First-principles data

sodium zinc germanide (Na2ZnGe) in Cmcm / DFT (r2SCAN) / mean Bader basin volume (Na) 10.9 Å³ / mean Bader basin volume (Zn) 26.5 Å³ / mean Bader basin volume (Ge) 43.4 Å³
Cr-Pd-Bi compound CrPd14Bi in P4/mmm / DFT (r2SCAN) / mean Bader basin volume (Cr) 11.0 Å³ / mean Bader basin volume (Pd) 15.6 Å³ / mean Bader basin volume (Bi) 17.2 Å³
La-Pd-Cu compound La4PdCu in P4/mcc / DFT (r2SCAN) / mean Bader basin volume (La) 30.4 Å³ / mean Bader basin volume (Pd) 27.7 Å³ / mean Bader basin volume (Cu) 25.3 Å³
Sr-Ca-Ir compound Sr4Ca3Ir2 in C2/m / DFT (r2SCAN) / mean Bader basin volume (Sr) 32.3 Å³ / mean Bader basin volume (Ca) 29.6 Å³ / mean Bader basin volume (Ir) 52.2 Å³
GdBi2O4Cl in P4/mmm / DFT (r2SCAN) / mean Bader basin volume (Gd) 13.9 Å³ / mean Bader basin volume (Bi) 20.1 Å³ / mean Bader basin volume (O) 13.3 Å³ / mean Bader basin volume (Cl) 28.7 Å³
LiSrBi in Pnma / r2SCAN+rVV10 / mean Bader basin volume (Li) 4.2 Å³ / mean Bader basin volume (Sr) 21.8 Å³ / mean Bader basin volume (Bi) 59.7 Å³
potassium cerium yttrium selenide (K2CeYSe4) in P2/m / r2SCAN+rVV10 / mean Bader basin volume (K) 21.5 Å³ / mean Bader basin volume (Ce) 21.2 Å³ / mean Bader basin volume (Y) 15.6 Å³ / mean Bader basin volume (Se) 39.8 Å³
CsAsH2 in Pmmn / r2SCAN+rVV10 / mean Bader basin volume (Cs) 42.1 Å³ / mean Bader basin volume (As) 41.6 Å³ / mean Bader basin volume (H) 11.2 Å³
magnesium gallium titanium oxide (MgGaTiO4) in P4122 / r2SCAN+U / mean Bader basin volume (Mg) 4.5 Å³ / mean Bader basin volume (Ga) 8.9 Å³ / mean Bader basin volume (Ti) 7.8 Å³ / mean Bader basin volume (O) 13.2 Å³
Hf-Ru-Rh compound Hf5RuRh4 in P4/mmm / DFT (r2SCAN) / mean Bader basin volume (Hf) 13.2 Å³ / mean Bader basin volume (Ru) 21.1 Å³ / mean Bader basin volume (Rh) 21.1 Å³
barium tin telluride (Ba3SnTe4) in P4/mmm / r2SCAN+rVV10 / mean Bader basin volume (Ba) 29.0 Å³ / mean Bader basin volume (Sn) 30.8 Å³ / mean Bader basin volume (Te) 51.9 Å³
C4H2CdN2O2 in C2/c / r2SCAN+rVV10 / mean Bader basin volume (Cd) 15.7 Å³ / mean Bader basin volume (C) 7.9 Å³ / mean Bader basin volume (O) 15.0 Å³ / mean Bader basin volume (N) 11.3 Å³ / mean Bader basin volume (H) 6.3 Å³
Pt5Sb2 in Cmcm / DFT (r2SCAN) / mean Bader basin volume (Pt) 18.4 Å³ / mean Bader basin volume (Sb) 17.4 Å³
YMg5Sn6 in C2/m / DFT (r2SCAN) / mean Bader basin volume (Y) 18.1 Å³ / mean Bader basin volume (Mg) 8.0 Å³ / mean Bader basin volume (Sn) 39.8 Å³
GeH2I2 in C2/m / r2SCAN+rVV10 / mean Bader basin volume (Ge) 19.1 Å³ / mean Bader basin volume (H) 9.9 Å³ / mean Bader basin volume (I) 45.1 Å³
potassium lanthanum niobium oxide (K2LaNb5O15) in P4/mbm / DFT (r2SCAN) / mean Bader basin volume (K) 18.9 Å³ / mean Bader basin volume (La) 16.9 Å³ / mean Bader basin volume (Nb) 8.9 Å³ / mean Bader basin volume (O) 14.2 Å³
Mo-Ir compound MoIr2 in Cmcm / DFT (r2SCAN) / mean Bader basin volume (Mo) 12.0 Å³ / mean Bader basin volume (Ir) 15.8 Å³
K2SrP4O12 in I-4 / DFT (r2SCAN) / mean Bader basin volume (K) 19.8 Å³ / mean Bader basin volume (Sr) 16.4 Å³ / mean Bader basin volume (P) 2.9 Å³ / mean Bader basin volume (O) 16.7 Å³
nickel palladium antimonide (NiPd2Sb2) in Ibam / DFT (r2SCAN) / mean Bader basin volume (Ni) 12.3 Å³ / mean Bader basin volume (Pd) 17.9 Å³ / mean Bader basin volume (Sb) 20.6 Å³
Sc2PtIn8 in P4/mmm / DFT (r2SCAN) / mean Bader basin volume (Sc) 13.3 Å³ / mean Bader basin volume (Pt) 24.5 Å³ / mean Bader basin volume (In) 24.5 Å³
CeSBr3 in C2/m / r2SCAN+U / mean Bader basin volume (Ce) 19.3 Å³ / mean Bader basin volume (S) 28.8 Å³ / mean Bader basin volume (Br) 35.5 Å³
Tm3Rh3Ga8 in Immm / DFT (r2SCAN) / mean Bader basin volume (Tm) 15.6 Å³ / mean Bader basin volume (Rh) 19.2 Å³ / mean Bader basin volume (Ga) 17.4 Å³
Sc-Ti-Al compound Sc4TiAl in Cmmm / DFT (r2SCAN) / mean Bader basin volume (Sc) 18.0 Å³ / mean Bader basin volume (Ti) 26.0 Å³ / mean Bader basin volume (Al) 32.8 Å³
lithium neptunium plutonium fluoride (Li2NpPuF8) in I-4 / r2SCAN+U / mean Bader basin volume (Li) 3.1 Å³ / mean Bader basin volume (Np) 17.9 Å³ / mean Bader basin volume (Pu) 17.3 Å³ / mean Bader basin volume (F) 14.8 Å³
Sr-Ga compound Sr3Ga4 in Cmcm / DFT (r2SCAN) / mean Bader basin volume (Sr) 21.9 Å³ / mean Bader basin volume (Ga) 31.6 Å³
ScMgIn in P3m1 / DFT (r2SCAN) / mean Bader basin volume (Sc) 14.2 Å³ / mean Bader basin volume (Mg) 9.0 Å³ / mean Bader basin volume (In) 43.2 Å³
Mg-Hf-Rh compound MgHfRh2 in P4/mmm / DFT (r2SCAN) / mean Bader basin volume (Mg) 5.4 Å³ / mean Bader basin volume (Hf) 12.5 Å³ / mean Bader basin volume (Rh) 23.1 Å³
Cs2NaCmAt6 in Fm-3m / r2SCAN+rVV10 / mean Bader basin volume (Cs) 46.5 Å³ / mean Bader basin volume (Na) 9.5 Å³ / mean Bader basin volume (Cm) 21.9 Å³ / mean Bader basin volume (At) 60.5 Å³
Zr-Cu-Zn compound ZrCuZn in P-62m / DFT (r2SCAN) / mean Bader basin volume (Zr) 14.8 Å³ / mean Bader basin volume (Cu) 17.2 Å³ / mean Bader basin volume (Zn) 16.2 Å³
rubidium plutonium vanadium oxide (RbPuV2O8) in C2/m / r2SCAN+U / mean Bader basin volume (Rb) 27.9 Å³ / mean Bader basin volume (Pu) 14.8 Å³ / mean Bader basin volume (V) 7.8 Å³ / mean Bader basin volume (O) 18.5 Å³
perovskite SrHfS3 in Pnma / DFT (r2SCAN) / mean Bader basin volume (Sr) 18.5 Å³ / mean Bader basin volume (Hf) 12.3 Å³ / mean Bader basin volume (S) 27.8 Å³
silver chromium zirconium sulfide (AgCrZrS4) in Cm / DFT (r2SCAN) / mean Bader basin volume (Ag) 18.7 Å³ / mean Bader basin volume (Cr) 9.9 Å³ / mean Bader basin volume (Zr) 12.1 Å³ / mean Bader basin volume (S) 25.4 Å³